compound	symmetry	system	method	remark	isotropic part of the ²⁵Mg hyperfine tensor [MHz]	anisotropic ²⁵Mg hyperfine coupling constant b (A∥ = a + 2b) [MHz]
alpha-aluminum oxide	R-3c	Mg atom occupying an Al lattice site neighboring a Hf atom occupying an Al lattice site, charge -1, spin 1/2, about C3 symmetry, nucleus: Mg with 6 O at 1.96 to 2.13 Å, part of the defect, 2.78 Å from the atom with the most spin	HSE06 hybrid DFT	the isotropic part lacks core polarization	-0.14	-0.40
rock-salt magnesia	-	Na atom occupying a Mg lattice site neighboring a Li atom occupying a Mg lattice site, charge 0, spin 1, about C2v symmetry, nucleus: Mg with 6 O at 2.03 to 2.13 Å, 2.03 Å from the atom with the most spin, mean of 2 alike	r2SCAN on HSE06 geometries	HSE06, which gave the structure, may spread the hole too far; the isotropic part lacks core polarization	1.44	-0.14